Calculated properties

Crystal & Space group & Functional & Remark & Mixing energy relative to CaFAt and CaClAt in the P4/nmm structure [meV atom⁻¹] \\
\hline
Ca$_2$ClFAt$_2$ & P$\bar{4}$m2 & r2SCAN+D3(BJ)-ATM & doubtful: the cell and its end members may not have kept one structure & 97.58 \\
Ca$_4$Cl$_3$FAt$_4$ & I$\bar{4}$2m & r2SCAN+D3(BJ) & doubtful: the cell and its end members may not have kept one structure & 47.06 \\